At the PET-MAD-S 1.6 (machine-learned potential) level, SnBa₂Te₃ [C2/c] shows a formation energy of -1.5 eV atom⁻¹.

According to PBEsol, Al₅InPAs₅ [Cm] has a formation energy of -0.4 eV atom⁻¹.

At the MACE-MPA-0 (machine-learned potential) level, Na2LiBa3SbBi2 [Amm2] shows a formation energy of -0.8 eV atom⁻¹.

At the PBEsol level, Zr₈Sc [P6/mmm] shows a formation energy of 0.0 eV atom⁻¹.

At the LDA level, alpha-V₂Zn₃O₈ (remark: doubtful: it includes the strain energy of another functional's geometry) shows a formation energy of -2.2 eV atom⁻¹.

At the r2SCAN+D4 level, Fr₂Te₃ [Cmc2₁] shows a formation energy of -0.9 eV atom⁻¹.

At the r2SCAN+SOC level, La2Os4Ga3CuC2 [I4mm] (remark: doubtful: it includes the strain energy of another functional's geometry) shows a formation energy of -0.3 eV atom⁻¹.

At the r2SCAN+D4 level, Ag₇Cu₂ [P-31m] (remark: doubtful: it includes the strain energy of another functional's geometry) shows a formation energy of 0.1 eV atom⁻¹.